Computed values

[r²SCAN] Ga₃O₄ in C2/m: mean atomic volume = 12.9 Å3/atom
[a thermal average over PBEsol's bands (fitted to HSE06's, with spin-orbit coupling)] ordered W₀.₅Mo₀.₅SeS in P6̄m2, carriers: electrons: n-type conductivity effective mass from HSE06 bands = 0.460 m0
[r²SCAN] K₂SiTe₄Zn in I4̄2m: calculated bandgap energy = 1.29 eV
[r²SCAN] ordered Hf₀.₂₅Zr₀.₇₅N in P3m1: theoretical density = 8.67 g cm⁻³, formation energy ΔE_cp relative to the most competing phases = 155 meV per atom, energy of cohesion = 7.13 eV atom⁻¹, D(E_F) = 0.20 per eV per atom